BaPt5 (P6/mmm); DFT-r2SCAN; unscreened Drude plasma energy 4.46 eV; lowest unscreened intraband plasma energy over electric-field directions 4.08 eV; LSPR quality factor −ε′/ε″ (λ = 633 nm) 0.25; percentage of solar radiation absorbed by an opaque slab 35 %; visible transmittance T_vis at a film thickness of 10 nm 19 %; hyperbolic window width 0.00 eV
A-site-ordered perovskite YbCu3Mn4O12; r²SCAN+U; real permittivity ε′ at 633 nm 6.9; imaginary permittivity ε″ at 633 nm 5.0
CoGa2TeO6 (C2/c); r²SCAN+U shifted to the HSE06 gap; photon energy at which the direct absorption coefficient reaches 1 μm⁻¹ 4.19 eV; calculated absorption onset relative to the band gap 0.15 eV; photon energy at which the direct absorption coefficient reaches 10 μm⁻¹ 4.28 eV; linear absorption coefficient (direct transitions, 589 nm) 0.00 per μm; ideal PCE at 0.5 μm absorber thickness (direct transitions only) 0.0 %
Y2Sc3Ni2 (C2/m); DFT-r2SCAN; C44 27.0 GPa; C55 23.6 GPa; C66 29.7 GPa; C15 -1.3 GPa; C25 2.4 GPa; C35 -7.3 GPa